First-principles data

Formula  Symmetry  System  Theory  Substitution energy [eV]
monoclinic ZnN₆  #5  substitutional Bi impurity at the Zn site (Bi_Zn), 1/6 substitution  r2SCAN+D3(BJ)-ATM  2.58